α-cristobalite SiO2(101) with 4.9 single silanols per nm², band of the rock of CH3 bonded to C (mixed with the skeletal bend at O bonded to two Al and C; skeletal bend at Al bonded to C and three O; the 5th highest in wavenumber of 5 such; 3 modes per cell) at the reacting site after the step O-SiMe3* + [AlMe2(OiPr)]2 → O-Al2Me3(OiPr)2* + SiMe4 (earlier: SiMe3(NMe2) binds at O-H and loses NMe2 as HNMe2), 1.6 nm² cell by r2SCAN+rVV10 (remark: the product may have lower forms; less sure, as it couples to atoms that were held) → contribution of the assigned motion to the band 24 %